First-principles data

cubic nickel cobalt sulphide (NiCo₂S₄) (Fd3̄m, cubic); r2SCAN; interband ε2 (3 eV): 11; interband ε2 (5 eV): 3.9
Ba2Ni9B6 (R-3c); r2SCAN; mean Bader charge (Ba): 1.23 e; mean Bader charge (Ni): -0.04 e; mean Bader charge (B): -0.35 e
orthorhombic Ta₂Ru₅As (Pbam, orthorhombic); r2SCAN; states at the Fermi level per eV per atom of its element (Ta 5d): 0.17; states at the Fermi level per eV per atom of its element (Ru 4d): 0.42; states at the Fermi level per eV per atom of its element (As 4s): 0.019; states at the Fermi level per eV per atom of its element (As 4p): 0.061
orthorhombic MoCoRh₂ (Cmcm, orthorhombic); r2SCAN; elastic constant (C44): 104 GPa; elastic constant (C55): 105 GPa; elastic constant (C66): 107 GPa